First-principles data

| Crystal | Symmetry | System | Theory | Remark | Result |
|---|---|---|---|---|---|
| Ga2In3P5 | No. 5 | neutral Va_In (site 2 of 2), 30-atom cell | r2SCAN+D3(BJ)-ATM | doubtful: the moment doesn't fit the electron count, so bands are partly filled on this k-mesh | net spin moment of the cell 2.779 μB; largest spin moment on one atom 0.410 μB |
| α-BiFeO3 | - | Ta_Fe, 1 in 6 | DFT-LDA | doubtful: the moment doesn't fit the electron count, so bands are partly filled on this k-mesh | net spin moment of the cell 4.041 μB; largest spin moment on one atom 3.550 μB |
| alpha-CuGaO2 | - | P_Cu, 14.3% P | DFT (PBEsol) | doubtful: the moment doesn't fit the electron count, so bands are partly filled on this k-mesh | net spin moment of the cell 0.545 μB; largest spin moment on one atom 0.084 μB |
| CMn4 | No. 221 | neutral Va_Mn (14-fold site), 40-atom cell | r2SCAN meta-GGA | doubtful: a reported test of magnetic order or of stability may not show what is said of it | net spin moment of the cell 97.95 μB; largest spin moment on one atom 4.136 μB |
| AsNi2O6Sc | No. 146 | neutral Va_Ni (site 1 of 2), 40-atom cell | GAM | - | net spin moment of the cell 3.999 μB; largest spin moment on one atom 1.474 μB |
| M-O4TaY | - | Pd_Ta, 1 in 4 | optB86b-vdW+U | - | net spin moment of the cell 1 μB; largest spin moment on one atom 0.285 μB |
| Ge2NbO8Y | No. 119 | Bi_Ge (site 1 of 2), 1 in 6 | DFT-LDA | doubtful | net spin moment of the cell 0.104 μB; largest spin moment on one atom 0.015 μB |
| Ag4F13Ga2Mg2O | No. 1 | close pair | DFT-LDA | - | net spin moment of the cell 2 μB; largest spin moment on one atom 0.552 μB |
| NaLi4NBr2 | R-3m | neutral Na vacancy, 32-atom cell | DFT (PBEsol) | doubtful: the moment doesn't fit the electron count, so bands are partly filled on this k-mesh | net spin moment of the cell 0.556 μB; largest spin moment on one atom 0.120 μB |
| CoC4N2H4Cl2 | - | neutral C_Cl in a sheet, 26-atom cell | r2SCAN+rVV10 | - | net spin moment of the cell 3 μB; largest spin moment on one atom 1.448 μB |
| Hf3TiS4Se4 | - | Cl substituting for S (site 4 of 4) in a sheet, 1 in 12 | DFT (PBEsol) | doubtful | net spin moment of the cell 0.997 μB; largest spin moment on one atom 0.186 μB |
| L10 CoPt | - | Sb_Co, 1 in 16 | r2SCAN meta-GGA | doubtful | net spin moment of the cell 36.66 μB |
| H3KO2 | No. 14 | neutral Va_H (site 1 of 3), 24-atom cell | TM | - | net spin moment of the cell 1 μB; largest spin moment on one atom 0.471 μB |
| GeNi2O4 | No. 227 | Cl_O, 1 in 32 | DFT-LDA | - | net spin moment of the cell 31 μB; largest spin moment on one atom 1.524 μB |
| Ba3O5V | No. 140 | neutral Va_Ba (10-fold site), 36-atom cell | r2SCAN meta-GGA | - | net spin moment of the cell 1.994 μB; largest spin moment on one atom 0.728 μB |
| Fe2S6Se9Zn13 | No. 1 | far pair | TASK | - | net spin moment of the cell 8 μB; largest spin moment on one atom 3.583 μB |
| MnPt7 | No. 139 | Fe_Mn, 1 in 4 | DFT (PBEsol) | doubtful | net spin moment of the cell 0.217 μB |
| NaLi2CrO4 | I-42m | neutral Cr vacancy, 32-atom cell | r2SCAN meta-GGA | - | net spin moment of the cell 4.002 μB; largest spin moment on one atom 0.656 μB |
| AlSnO3 | P-31m | Cd substituting for Al, 1 in 6 | mBEEF | - | net spin moment of the cell 1 μB; largest spin moment on one atom 0.118 μB |
| Mn2O7Ta2 | No. 12 | Hf_Ta, 1 in 6 | r2SCAN meta-GGA | not the ground state | net spin moment of the cell 29 μB; largest spin moment on one atom 4.320 μB |
| orthorhombic CuGeO3 | - | Ru_Ge, 25% Ru | r2SCANh | not the ground state; doubtful | net spin moment of the cell 4 μB |
| CaFeO5Sb | No. 15 | neutral Xe_i, 32-atom cell | Hartree-Fock | - | net spin moment of the cell 0.000 μB; largest spin moment on one atom 4.484 μB |
| rutile TiO2 | P42/mnm | La substituting for Ti, 25% La | DFT-LDA | - | net spin moment of the cell 1 μB; largest spin moment on one atom 0.553 μB |
| CsLi2Br3 | P-4m2 | Te substituting for Br (4-fold site), 1 in 24 | r2SCAN+rVV10 | - | net spin moment of the cell 1 μB; largest spin moment on one atom 0.494 μB |